SrLaRh₅As₂ (P4/mmm) was studied in r2SCAN meta-GGA, where its DOS at the Fermi level equals 0.45 per eV per atom. MgPt₉Ga₂ (P4/mmm) was studied in r2SCAN meta-GGA, where its DOS at the Fermi level equals 0.72 per eV per atom. BaPtSi₃ (I4mm) was studied in r2SCAN meta-GGA, where its DOS at the Fermi level equals 0.33 per eV per atom. LiPrSn (P6₃mc) was studied in r2SCAN meta-GGA, where its DOS at the Fermi level equals 0.19 per eV per atom. Pb₄ZrSb₃O₁₃ (R3m) was studied in r2SCAN meta-GGA, where its DOS at the Fermi level equals 0.13 per eV per atom. Within r2SCAN meta-GGA, Cu₃NiSe₄ (I4̄2m) is found to have a DOS at the Fermi level of 0.71 per eV per atom. Ca₂ScHfBi₄ (P2/m) was studied in r2SCAN+rVV10, where its DOS at the Fermi level equals 0.25 per eV per atom. Ca3PdSn3 (C2/m) was studied in r2SCAN meta-GGA, where its DOS at the Fermi level equals 0.29 per eV per atom. niobium monoarsenide (NbAs) (I4₁md) was studied in r2SCAN meta-GGA, where its DOS at the Fermi level equals 0.062 per eV per atom. MgTi2NiPt2Zn2 (P-4m2) was studied in r2SCAN meta-GGA, where its DOS at the Fermi level equals 0.28 per eV per atom. WFePt6 (C2/m) was studied in r2SCAN meta-GGA, where its DOS at the Fermi level equals 0.60 per eV per atom. Hg₂USe₂ (C2/m) was studied in r2SCAN+rVV10, where its DOS at the Fermi level equals 0.41 per eV per atom. SrIrIn₃ (Imma) was studied in r2SCAN meta-GGA, where its DOS at the Fermi level equals 0.31 per eV per atom. HfNi₉Ga₂ (P4/mmm) was studied in r2SCAN meta-GGA, where its DOS at the Fermi level equals 0.60 per eV per atom. Zr3Cu (Imm2) was studied in r2SCAN meta-GGA, where its DOS at the Fermi level equals 0.83 per eV per atom. Within r2SCAN+rVV10, La₂MgN (Imma) is found to have a DOS at the Fermi level of 0.84 per eV per atom. CaAu₆ (C2/c) was studied in r2SCAN meta-GGA, where its DOS at the Fermi level equals 0.30 per eV per atom. Within r2SCAN meta-GGA, Cu₂Au₆Ga (P4₂/mnm) is found to have a DOS at the Fermi level of 0.30 per eV per atom. LaMgZn₂Ge₂ (P3̄m1) was studied in r2SCAN meta-GGA, where its DOS at the Fermi level equals 0.29 per eV per atom. Within r2SCAN meta-GGA, Sc₂PdIn (P4/mmm) is found to have a DOS at the Fermi level of 0.57 per eV per atom. Ra₂SrRuO₆ (Fm3̄m) was studied in r2SCAN meta-GGA, where its DOS at the Fermi level equals 0.56 per eV per atom. La₅Pb₃Se (P6₃/mcm) was studied in r2SCAN meta-GGA, where its DOS at the Fermi level equals 0.47 per eV per atom. TaPd6Cu5 (Cmmm) was studied in r2SCAN meta-GGA, where its DOS at the Fermi level equals 0.29 per eV per atom. Within r2SCAN meta-GGA, Rh₅Ir₄ (I4/mmm) is found to have a DOS at the Fermi level of 0.95 per eV per atom. Within r2SCAN meta-GGA, Nb₂RhTe₄ (C2/m) is found to have a DOS at the Fermi level of 0.45 per eV per atom. Au₄In₂Bi (C2/c) was studied in r2SCAN meta-GGA, where its DOS at the Fermi level equals 0.35 per eV per atom. ScHfCu₂ (Fm3̄m) was studied in r2SCAN meta-GGA, where its DOS at the Fermi level equals 0.81 per eV per atom. Within r2SCAN meta-GGA, LaNiRhGaP (P4/nmm) is found to have a DOS at the Fermi level of 0.57 per eV per atom. Sr₃Au₄Zn₂ (C2/m) was studied in r2SCAN meta-GGA, where its DOS at the Fermi level equals 0.46 per eV per atom. HfV₄In (F4̄3m) was studied in r2SCAN meta-GGA, where its DOS at the Fermi level equals 0.87 per eV per atom. Ba₂SrMg₃ (P4/mmm) was studied in r2SCAN meta-GGA, where its DOS at the Fermi level equals 0.75 per eV per atom. beta-Cr₃Al₉Si was studied in r2SCAN meta-GGA, where its DOS at the Fermi level equals 0.34 per eV per atom.